Formula & Space group & System & Functional & Remark & Energy of substitution [eV] \\
\hline
WIr2In & P4/mmm & Pb substituting for In, 1 in 8 & DFT (r2SCAN) & - & 1.72 \\
Pt2PdAl & Fmmm & Ge substituting for Al, 1 in 8 & r2SCAN+SOC & doubtful: it includes the strain energy of another functional's geometry & 1.36 \\